Within r²SCAN+rVV10, C8H6IN3 (Pna21) is found to have an electron occupation of the 5p subshell per iodine atom of 4.8 and a DOS-weighted average of E − E_VBM over occupied I 5p states of -1.78 eV.
The 99Ru Mössbauer spectrum of BaRu4As12 (Im-3) was studied in r2SCAN, where its chemical isomer shift of Ru relative to ruthenium metal equals -0.41 mm/s, its e²qQ for Ru equals 0.45 mm/s, its electric field gradient (EFG) Vzz at ruthenium nuclei equals 5.80 ×10²¹ V/m² and its asymmetry parameter η of the Ru EFG tensor equals 0.00.
rhombohedral Er1 Li4 Tb3 Te8 (R-3m, #166) was studied in r²SCAN+rVV10, where its energy separation between the two highest valence bands equals 0.00 eV.
Within r2SCAN, rhombohedral Cu9 Sc2 Y1 (R-3m, #166) is found to have an avg. Bader vol. (Y) of 15.1 Å3, an avg. Bader vol. (Sc) of 11.6 Å3 and an avg. Bader vol. (Cu) of 15.2 Å3.
Within HSE06, monoclinic Nd1 O4 Sb1 (P21/c, #14) (remark: 4f levels left out) is found to have a theoretical direct band gap of 4.18 eV, a bandgap calculated with spin–orbit coupling (SOC) of 4.15 eV and a theoretical minimum direct band gap with spin-orbit coupling of 4.17 eV.
Within r2SCAN, Dy3CuGeSe7 (P63) is found to have a B/G of 2.08, a compressional wave velocity of 3.65 km s⁻¹, a transverse acoustic velocity of 1.98 km s⁻¹, an average speed of sound of 2.20 km s⁻¹, a ΘD of 230 K and a minimum lattice contribution to the thermal conductivity of 0.52 W/(m·K).
triclinic O7 Rb2 Se3 (P-1, #2) was studied in r2SCAN, where its electron band mass equals 11.00 m₀.
monoclinic B1 Cs1 P2 Rb2 (C2/c, #15) was studied in r²SCAN+rVV10, where its shortest B–P bond length equals 1.77 Å, its shortest Rb–B bond length equals 3.21 Å and its shortest Cs–B bond length equals 3.49 Å.
monoclinic Ir1 Mg1 Sn3 (C2/m, #12) was studied in r2SCAN, where its total DOS at the Fermi energy calculated with SOC equals 0.31 per eV per atom.
Within r2SCAN, PtSi2 (Cmce) is found to have a total DOS at the Fermi energy calculated with SOC of 0.23 per eV per atom and an E_coh with spin-orbit coupling of 5.14 eV per atom.
cubic Fe1 Ga1 Pt1 Ti1 (F-43m, #216) was studied in r2SCAN, where its unscreened Drude plasma energy equals 3.12 eV, its lowest volume plasmon energy Ep equals 15.53 eV, its solar absorptance of an opaque sample equals 47 %, its luminous transmittance of a 10 nm thick film equals 22 % and its average interband contribution to Im(ε) in the 800–2500 nm range equals 30.
Within r2SCAN, orthorhombic Ag5 S1 (Cmmm, #65) is found to have an average interband contribution to Im(ε) in the 800–2500 nm range of 12.
Within r2SCAN, orthorhombic Ag5 Ca2 Zn4 (Fmmm, #69) is found to have a shortest Ag–Zn bond length of 2.58 Å and a shortest Ca–Zn bond length of 3.22 Å.
K3SmTm2S6 (C2/m) was studied in r²SCAN+rVV10 shifted to the HSE06 gap (remark: 4f levels left out), where its direct optical absorption onset E_onset at 1 μm⁻¹ equals 3.91 eV, its theoretical excess of the optical onset over the energy gap equals 0.69 eV, its direct optical absorption onset E_onset at 10 μm⁻¹ equals 4.02 eV, its α_dir(589 nm) equals 0.00 per μm and its ideal solar cell efficiency for a 0.5 μm thick absorber with direct absorption only equals 0.1 %.
TiV2C (Cmcm) was studied in r2SCAN, where its electron occupation of the 3d subshell per titanium atom equals 2.9, its barycentre of the filled part of the Ti 3d band referenced to the Fermi energy equals -1.55 eV, its electron occupation of the 3d subshell per vanadium atom equals 3.9, its barycentre of the filled part of the V 3d band referenced to the Fermi energy equals -1.71 eV, its electron occupation of the 2p subshell per carbon atom equals 3.5 and its barycentre of the filled part of the C 2p band referenced to the Fermi energy equals -3.96 eV.
Within r2SCAN, hexagonal In2 Ni1 Sc6 (P-62m, #189) is found to have an average volume per atom of 22.2 A^3/atom.
tetragonal Ge2 La4 Te1 (I-42d, #122) was studied in r2SCAN (remark: metallic, and in good metals electrons carry most of the heat), where its B/G equals 1.75, its compressional wave velocity equals 3.60 km s⁻¹, its transverse acoustic velocity equals 2.05 km s⁻¹, its average speed of sound equals 2.28 km s⁻¹, its ΘD equals 217 K and its minimum lattice contribution to the thermal conductivity equals 0.44 W/(m·K).
Within r2SCAN, monoclinic Mg3 Pt2 (C2/m, #12) is found to have an E_form of -0.77 eV per atom.
Within r²SCAN+rVV10, orthorhombic C6H5AgN2S (P212121, #19) is found to have an electron occupation of the 1s subshell per hydrogen atom of 0.7, a DOS-weighted average of E − E_VBM over occupied H 1s states of -7.01 eV, an electron occupation of the 3p subshell per sulfur atom of 4.3 and a DOS-weighted average of E − E_VBM over occupied S 3p states of -3.36 eV.
Within r2SCAN, SrMgSn (P-62m) is found to have a total DOS at the Fermi energy calculated with SOC of 0.02 per eV per atom.
tetragonal Br1 Cl5 Cs2 Tc1 (I4mm, #107) was studied in r²SCAN+rVV10, where its average volume per atom equals 29.9 A^3/atom.
monoclinic Br1 Cu1 Ga2 Se3 (Cm, #8) was studied in r²SCAN+rVV10, where its absolute value of eQV_zz/h at the bromine nucleus equals 260 MHz and its highest-frequency Br NQR line equals 139 MHz.
orthorhombic Au1 Hf1 N1 Zr1 (Cmcm, #63) was studied in r2SCAN, where its electron occupation of the 5d subshell per hafnium atom equals 2.8, its barycentre of the filled part of the Hf 5d band referenced to the Fermi energy equals -3.01 eV, its electron occupation of the 4d subshell per zirconium atom equals 2.8, its barycentre of the filled part of the Zr 4d band referenced to the Fermi energy equals -2.96 eV, its electron occupation of the 5d subshell per gold atom equals 9.5 and its barycentre of the filled part of the Au 5d band referenced to the Fermi energy equals -5.10 eV.
tetragonal Co1 Hf2 Si2 (P4/mbm, #127) was studied in r2SCAN, where its shortest Co–Si bond length equals 2.37 Å and its shortest Hf–Si bond length equals 2.64 Å.